Computed values

Task: estimate the r2SCAN+rVV10 result for a surface Hf atom (bonded to 7 O; 1.8 Å below the adsorbate-free surface's top heavy atom) beside reacted tBuCOOH (split into C5H9O2 (on Hf) and H (on O)) on hydroxyl-covered monoclinic HfO₂(-111) with OH densities of 2.3 nm⁻² (terminal) and 2.3 nm⁻² (bridging) (areal coverage of 0.76 per square nanometer) (remark: other products may be lower).
Answer: min. Hf-O bond distance 2.05 Å and length of the longest hafnium–oxygen bond 2.29 Å